Calculated properties

Crystal, Symmetry, Case, Theory, Remark, Result
Pd5AuPt2, I4/mmm, -, DFT (PBEsol), -, "near-Fermi-level density of states (DOS, window half-width ≈ 0.4 eV) 1.467 states/eV per atom"
AlV2ScO6, R3, "substitutional zinc impurity at the aluminum site (Zn_{Al}), site fraction 1/4", r2SCAN meta-GGA, "doubtful: the run may have ended in a false, metastable or unconverged electronic or spin state", "near-Fermi-level density of states (DOS, window half-width ≈ 0.4 eV) 0.309 states/eV per atom; largest local spin magnetic moment μ_spin 1.668 Bohr magnetons"
AgNa2Cl3, Immm, "(100) surface plane, thickness t = 7.9 Å", r2SCAN meta-GGA, -, ionization potential 5.7 eV
IrAg2CuAl4, P3m1, "Au substituting for Ir, 1 in 4", DFT (PBEsol), -, "near-Fermi-level density of states (DOS, window half-width ≈ 0.4 eV) 0.215 states/eV per atom"
ordered AlAs0.2Sb0.8, Imm2, -, HISS, -, calculated largest eigenvalue gap in the neighborhood of the Fermi level 1.844 eV; calculated energy separation between the highest filled and lowest empty states 1.844 eV
2H-vanadium(IV) selenide, P6_3/mmc, "neutral hydrogen at an interstitial site (H_{i}), 24-atom supercell", SCAN0, -, total spin magnetic moment of the cell 7 Bohr magnetons; largest local spin magnetic moment μ_spin 1.417 Bohr magnetons
NiMnNa2O4, P2/m, "neutral manganese vacancy (VMn), 32-atom supercell", DFT (PBEsol), -, "near-Fermi-level density of states (DOS, window half-width ≈ 0.4 eV) 0.270 states/eV per atom; spin polarization P close to the Fermi level 29.01 %; total spin magnetic moment of the cell 12.97 Bohr magnetons; largest local spin magnetic moment μ_spin 2.695 Bohr magnetons"
VHf2S4Te2, C2/m, "nanosheet, 1 monolayer", rVV10, -, spin polarization P close to the Fermi level 80.02 %; largest local spin magnetic moment μ_spin 1.423 Bohr magnetons
NiRuScSi2, I-4m2, "neutral nickel vacancy (VNi), 25-site supercell, all Δμ = 0 relative to the elemental phases", r2SCAN meta-GGA, -, energy of formation 2.5 eV
Pt2RuSc3, -, "slab cut parallel to the (10-10) plane, ~12 Å thick ({211} of the parent cubic lattice), outermost Pt replaced by Cu", r2SCAN meta-GGA, doubtful, "near-Fermi-level density of states (DOS, window half-width ≈ 0.2 eV) 0.500 states/eV per atom"
La4HfAs5, I4, "(100) surface, 9.4 Å film", r²SCAN+SOC, doubtful: it includes the strain energy of another functional's geometry, surface energy 0.9 J/m^2
InCdLiSe3, Cm, "(010) surface plane, thickness t = 8.4 Å", HSE06 hybrid DFT, -, avg. NN distance rNN 2.540 angstrom; vertical distance between the film's topmost and bottommost nuclei 6.909 angstrom; minimum distance between any two atoms 2.502 angstrom
MoVSeTe3, C2/m, "sheet, 2 layers", PBEsol+DMFT, -, largest screened d-shell local moment in the paramagnetic phase 0.522 Bohr magnetons; instantaneous d-shell moment (maximum over sites) 1.942 Bohr magnetons; quasiparticle mass renormalization 1.382
Ni6AuPd5Co2, C2, -, HSE06 hybrid DFT, doubtful: it includes the strain energy of another functional's geometry, mixing enthalpy with respect to Imm2 CoPd3Ni3 and Imm2 CoAu3Ni3 -18.35 meV/atom
ZnCo5Al3Si6, C2/m, close pair, r2SCAN meta-GGA, doubtful, pair association energy (negative favors association) 1.073 eV
PdBe12, I4/mmm, "substitutional cadmium impurity at the palladium site (CdPd), site fraction 1/4", HISS, -, "near-Fermi-level density of states (DOS, window half-width ≈ 0.4 eV) 0.159 states/eV per atom"
Ta2Ni3, P4/nmm, "(100) surface, 7.8 Å film", HSE06 hybrid DFT, -, "near-Fermi-level density of states (DOS, window half-width ≈ 0.2 eV) 0.585 states/eV per atom"
Co2Sr3O4Cl2, I4/mmm, -, r2SCAN meta-GGA, -, net magnetic moment μ 0.4 μ_B/atom
AlMoTi2C2, P6_3mc, "substitutional gallium impurity at the aluminum site (GaAl), site fraction 1/8", r2SCAN meta-GGA, -, "near-Fermi-level density of states (DOS, window half-width ≈ 0.4 eV) 0.339 states/eV per atom"
Hf8C2N3, C2/m, "neutral hafnium vacancy (VHf) (next to 2 C and 2 N), 26-site supercell, all Δμ = 0 relative to the elemental phases", DFT (PBEsol), -, energy of formation 5.0 eV
CrSrF6, R-3m, -, vdW-DF2, -, net magnetic moment μ 0.2 μ_B/atom
ZnPdLaGe2, I-4m2, -, HSE06 hybrid DFT, -, "near-Fermi-level density of states (DOS, window half-width ≈ 0.4 eV) 0.202 states/eV per atom"
In2PdPtBa, P4/nmm, "(100) surface plane, thickness t = 4.7 Å", MS0, doubtful, "near-Fermi-level density of states (DOS, window half-width ≈ 0.2 eV) 0.452 states/eV per atom"
Au2Ca2Ba, Cmc2_1, "(010) surface plane, thickness t = 14.6 Å", HSE06 hybrid DFT, doubtful: it includes the strain energy of another functional's geometry, surface energy 0.5 J/m^2
GaCuPd6, P4/mmm, "neutral gallium-on-copper antisite defect (GaCu), 32-atom supercell", HSE06 hybrid DFT, -, "near-Fermi-level density of states (DOS, window half-width ≈ 0.4 eV) 0.636 states/eV per atom"
Zr3IrNi2Zn3, P-62m, "(10-10) surface, 6.1 Å film", DFT-LDA, doubtful: it includes the strain energy of another functional's geometry, surface energy 2.6 J/m^2
ordered InAs0.2Sb0.8, Imm2, -, HSE06 hybrid DFT, -, calculated smallest direct gap 0.172 eV
Cu2Si, P-62m, "(10-10) surface plane, thickness t = 4.0 Å", DFT (PBEsol), -, surface energy 1.4 J/m^2
CaYNi4Si4, Cmmm, "Au substituting for Ni, 1 in 12", AM05, -, "near-Fermi-level density of states (DOS, window half-width ≈ 0.4 eV) 0.611 states/eV per atom"
Sn2CaBr6, C2/m, "substitutional gallium impurity at the tin site (GaSn), site fraction 1/6", HSE06 hybrid DFT, doubtful: it includes the strain energy of another functional's geometry, ΔE_sub 1.1 eV
NiNaO6I, P312, "(11-20) surface plane, thickness t = 9.9 Å", HISS, -, calculated electronic band gap 3.5 eV
ordered Sn0.5Ge2Si0.5N4, F-43m, "neutral oxygen at an interstitial site (O_{i}), 28-site supercell, all Δμ = 0 relative to the elemental phases", vdW-DF-C09, doubtful: it includes the strain energy of another functional's geometry, energy of formation 0.8 eV